First-principles data

[r²SCAN shifted to the HSE06 gap] matteuccite (NaHSO4·H2O): refractive index at long wavelengths = 1.49, electronic permittivity = 2.22, refractive index at 589 nm = 1.50, birefringence at long wavelengths = 0.040, birefringence at 589 nm = 0.041, Abbe number = 86 [measured: refractive index = 1.47 (at 589 nm, greatest principal value, 298 K)]
[r²SCAN shifted to the HSE06 gap] K4SnAs2F14 (P-1, no. 2): refractive index at long wavelengths = 1.48, electronic permittivity = 2.19, refractive index at 589 nm = 1.49, birefringence at long wavelengths = 0.054, birefringence at 589 nm = 0.057, Abbe number = 63
[r²SCAN+U shifted to the HSE06 gap] SrNi2Fe(PO4)3 (Imma, no. 74): refractive index at long wavelengths = 1.76, electronic permittivity = 3.11, refractive index at 589 nm = 1.80, birefringence at long wavelengths = 0.013, birefringence at 589 nm = 0.027, Abbe number = 26
[r²SCAN shifted to the HSE06 gap + SOC] AgBiSCl2 (Cmcm, no. 63): refractive index at long wavelengths = 2.57, electronic permittivity = 6.63, refractive index at 589 nm = 2.96, birefringence at long wavelengths = 0.159, birefringence at 589 nm = 0.352, onset of direct absorption at 1 per μm = 1.95 eV
[r²SCAN+U shifted to the HSE06 gap] ZnFeSnO4 (P4122): refractive index at long wavelengths = 1.98, electronic permittivity = 3.92, refractive index at 589 nm = 2.04, birefringence at long wavelengths = 0.003, birefringence at 589 nm = 0.003, onset of direct absorption at 1 per μm = 2.91 eV
[r²SCAN+rVV10 shifted to the HSE06 gap] NaBiSnS3 (P21/m): refractive index at long wavelengths = 2.97, electronic permittivity = 8.83, refractive index at 589 nm = 3.53, birefringence at long wavelengths = 0.075, birefringence at 589 nm = 0.243, onset of direct absorption at 1 per μm = 2.07 eV
[r²SCAN+U shifted to the HSE06 gap] RaV2O5 (Pmmn, no. 59): refractive index at long wavelengths = 1.98, electronic permittivity = 3.93, refractive index at 589 nm = 2.04, birefringence at long wavelengths = 0.130, birefringence at 589 nm = 0.121, Abbe number = 23
[r²SCAN+rVV10 shifted to the HSE06 gap] Cs2LiNbSe4 (Fddd, no. 70): refractive index at long wavelengths = 2.16, electronic permittivity = 4.65, refractive index at 589 nm = 2.32, birefringence at long wavelengths = 0.067, birefringence at 589 nm = 0.113, onset of direct absorption at 1 per μm = 2.94 eV
[r²SCAN shifted to the HSE06 gap] NaLi4Cl5 (C2/m): refractive index at long wavelengths = 1.68, electronic permittivity = 2.82, refractive index at 589 nm = 1.70, birefringence at long wavelengths = 0.001, birefringence at 589 nm = 0.001, Abbe number = 51
[r²SCAN shifted to the HSE06 gap] RbBe2PuF8 (R32): refractive index at long wavelengths = 1.42, electronic permittivity = 2.01, refractive index at 589 nm = 1.42, birefringence at long wavelengths = 0.002, birefringence at 589 nm = 0.001, Abbe number = 92
[r²SCAN+rVV10 shifted to the HSE06 gap] C8H7FO2 (P21/c, no. 14): refractive index at long wavelengths = 1.76, electronic permittivity = 3.11, refractive index at 589 nm = 1.82, birefringence at long wavelengths = 0.326, birefringence at 589 nm = 0.381, Abbe number = 16
[r²SCAN+rVV10 shifted to the HSE06 gap] Na3Ho2SbSe6 (C2/m): refractive index at long wavelengths = 2.66, electronic permittivity = 7.08, refractive index at 589 nm = 2.94, birefringence at long wavelengths = 0.213, birefringence at 589 nm = 0.317, Abbe number = 6.6